crystal & symmetry & method & result \\
\hline
Ba12Al2Zn & I4/m & DFT-PBEsol & C33 29.86 GPa; C44 11.01 GPa; max. Γ phonon freq. (computed cell) 181.4 cm⁻¹; mixing enthalpy with respect to I4/m Ba$_{4}$Al and I4/m Ba$_{4}$Zn -0.857 meV/atom; Poisson's ratio (Voigt–Reuss–Hill average) 0.219; polycrystalline longitudinal sound velocity 2.346 km s⁻¹ \\
ZrNiGe & P63mc & DFT-PBEsol & C33 233.0 GPa; C44 105.7 GPa; Poisson's ratio (Voigt–Reuss–Hill average) 0.257; polycrystalline longitudinal sound velocity 5.912 km s⁻¹; transverse acoustic velocity v$_{T}$ in polycrystalline form 3.379 km s⁻¹; Θ$_{D}$ (elastic) 448.1 K \\
Pt$_{2}$PdSb$_{2}$ & R-3m, no. 166 & DFT-PBEsol & C33 222.9 GPa; C44 50.47 GPa; Poisson's ratio (Voigt–Reuss–Hill average) 0.400; polycrystalline longitudinal sound velocity 3.835 km s⁻¹; transverse acoustic velocity v$_{T}$ in polycrystalline form 1.563 km s⁻¹; Θ$_{D}$ (elastic) 195.6 K \\
ScY$_{4}$Se$_{4}$ & I4/m, no. 87 & DFT-PBEsol & C33 190.5 GPa; C44 18.83 GPa; Poisson's ratio (Voigt–Reuss–Hill average) 0.311; polycrystalline longitudinal sound velocity 4.638 km s⁻¹; transverse acoustic velocity v$_{T}$ in polycrystalline form 2.430 km s⁻¹; Θ$_{D}$ (elastic) 280.9 K \\
Nb4W3C3N4 & P3m1 & DFT-PBEsol & C33 843.2 GPa; C44 224.3 GPa; Poisson's ratio (Voigt–Reuss–Hill average) 0.230 \\
CoIrTa & P6$_{3}$/mmc, no. 194 & DFT-PBEsol & C33 567.8 GPa; C44 109.6 GPa; Poisson's ratio (Voigt–Reuss–Hill average) 0.307 \\
Sc3AsS2 & P-3m1 & DFT-PBEsol & C33 157.9 GPa; C44 84.76 GPa; Poisson's ratio (Voigt–Reuss–Hill average) 0.254; polycrystalline longitudinal sound velocity 6.581 km s⁻¹; transverse acoustic velocity v$_{T}$ in polycrystalline form 3.779 km s⁻¹; Θ$_{D}$ (elastic) 477.2 K \\
ZnRh$_{2}$Y$_{3}$Mg$_{3}$ & P-62m, no. 189 & DFT-PBEsol & C33 100.5 GPa; C44 42.18 GPa; Poisson's ratio (Voigt–Reuss–Hill average) 0.329; polycrystalline longitudinal sound velocity 4.608 km s⁻¹; transverse acoustic velocity v$_{T}$ in polycrystalline form 2.329 km s⁻¹; Θ$_{D}$ (elastic) 283.8 K \\
RhZrHf$_{4}$ & P4/mmm, no. 123 & DFT-PBEsol & C33 143.9 GPa; C44 68.32 GPa; Poisson's ratio (Voigt–Reuss–Hill average) 0.322; polycrystalline longitudinal sound velocity 3.937 km s⁻¹; transverse acoustic velocity v$_{T}$ in polycrystalline form 2.018 km s⁻¹; Θ$_{D}$ (elastic) 247.4 K \\
SnZr$_{4}$C$_{2}$Se & P-6m2, no. 187 & DFT-PBEsol & C33 279.4 GPa; C44 116.3 GPa; Poisson's ratio (Voigt–Reuss–Hill average) 0.226; polycrystalline longitudinal sound velocity 6.237 km s⁻¹; transverse acoustic velocity v$_{T}$ in polycrystalline form 3.711 km s⁻¹; Θ$_{D}$ (elastic) 477.6 K \\
In$_{3}$P$_{2}$As & P6$_{3}$mc, no. 186 & DFT-PBEsol & C33 123.3 GPa; C44 24.52 GPa; Poisson's ratio (Voigt–Reuss–Hill average) 0.294; empirical Vickers hardness estimate 4.516 GPa; polycrystalline longitudinal sound velocity 4.500 km s⁻¹; transverse acoustic velocity v$_{T}$ in polycrystalline form 2.430 km s⁻¹ \\
W4C3 & R-3m & DFT-PBEsol & C33 575.3 GPa; C44 148.7 GPa; Poisson's ratio (Voigt–Reuss–Hill average) 0.314; polycrystalline longitudinal sound velocity 5.896 km s⁻¹; transverse acoustic velocity v$_{T}$ in polycrystalline form 3.071 km s⁻¹; Θ$_{D}$ (elastic) 458.2 K \\
Ru$_{3}$W & I4/mmm, no. 139 & DFT-PBEsol & C33 498.1 GPa; C44 239.5 GPa; Poisson's ratio (Voigt–Reuss–Hill average) 0.272; polycrystalline longitudinal sound velocity 6.332 km s⁻¹; transverse acoustic velocity v$_{T}$ in polycrystalline form 3.544 km s⁻¹; Θ$_{D}$ (elastic) 488.2 K \\
Ti4CoCu3 & I4mm & DFT-PBEsol & C33 191.5 GPa; C44 90.27 GPa; Poisson's ratio (Voigt–Reuss–Hill average) 0.324; polycrystalline longitudinal sound velocity 5.862 km s⁻¹; transverse acoustic velocity v$_{T}$ in polycrystalline form 2.991 km s⁻¹; Θ$_{D}$ (elastic) 418.4 K \\
Sc$_{4}$Mg$_{5}$ & I4/mmm, no. 139 & hybrid DFT (HSE06) & C33 88.13 GPa; C44 44.47 GPa; Poisson's ratio (Voigt–Reuss–Hill average) 0.311 \\
GaAuSc & P-62m, no. 189 & hybrid DFT (HSE06) & C33 147.0 GPa; C44 80.72 GPa; Poisson's ratio (Voigt–Reuss–Hill average) 0.254 \\
MgRuO3 & P6322 & DFT (r2SCAN) & C33 492.8 GPa; C44 58.52 GPa; max. Γ phonon freq. (computed cell) 680.5 cm⁻¹; Poisson's ratio (Voigt–Reuss–Hill average) 0.282; polycrystalline longitudinal sound velocity 6.645 km s⁻¹; transverse acoustic velocity v$_{T}$ in polycrystalline form 3.659 km s⁻¹ \\
HfTiGe & I4/mmm & DFT-PBEsol & C33 297.0 GPa; C44 91.01 GPa; Poisson's ratio (Voigt–Reuss–Hill average) 0.287 \\
Mg2Pd8Zn & P4/mmm & DFT-PBEsol & C33 164.0 GPa; C44 68.11 GPa; Poisson's ratio (Voigt–Reuss–Hill average) 0.374 \\
Rh$_{4}$MnTi$_{5}$ & P4/mmm, no. 123 & DFT-PBEsol & C33 296.2 GPa; C44 57.49 GPa; Poisson's ratio (Voigt–Reuss–Hill average) 0.356; polycrystalline longitudinal sound velocity 5.944 km s⁻¹; transverse acoustic velocity v$_{T}$ in polycrystalline form 2.810 km s⁻¹; Θ$_{D}$ (elastic) 390.0 K \\
Ru$_{3}$Ta$_{3}$GeSi$_{2}$ & P-62m, no. 189 & DFT-PBEsol & C33 348.6 GPa; C44 117.9 GPa; Poisson's ratio (Voigt–Reuss–Hill average) 0.312; polycrystalline longitudinal sound velocity 5.725 km s⁻¹; transverse acoustic velocity v$_{T}$ in polycrystalline form 2.992 km s⁻¹; Θ$_{D}$ (elastic) 406.9 K \\
Pt$_{7}$ZrSi$_{2}$ & I4/mmm, no. 139 & DFT-PBEsol & C33 375.7 GPa; C44 81.59 GPa; Poisson's ratio (Voigt–Reuss–Hill average) 0.330; polycrystalline longitudinal sound velocity 4.734 km s⁻¹; transverse acoustic velocity v$_{T}$ in polycrystalline form 2.385 km s⁻¹; Θ$_{D}$ (elastic) 319.0 K \\
Al$_{2}$NiPd$_{3}$Zr$_{2}$ & P3m1, no. 156 & DFT-PBEsol & C33 260.0 GPa; C44 49.40 GPa; Poisson's ratio (Voigt–Reuss–Hill average) 0.344; polycrystalline longitudinal sound velocity 5.470 km s⁻¹; transverse acoustic velocity v$_{T}$ in polycrystalline form 2.664 km s⁻¹; Θ$_{D}$ (elastic) 352.5 K \\
Pt$_{3}$LaB & P4mm, no. 99 & HSEsol & C33 280.1 GPa; C44 59.55 GPa; Poisson's ratio (Voigt–Reuss–Hill average) 0.337 \\